formula	system	functional	r(Ge–C) for the bond made in the reaction [Å]	Mayer bond index of the Ge-C bond that the reaction creates
intermediate of the gas-phase ligand exchange Pt(CH3)2(cod) + GeH4 → PtH(CH3)(cod) + GeH3CH3	singlet, whose only reacting bonds are the old Pt-C and the new Pt-H; cod: 1,5-cyclooctadiene	ωB97X-D3(BJ)	2.97	0.07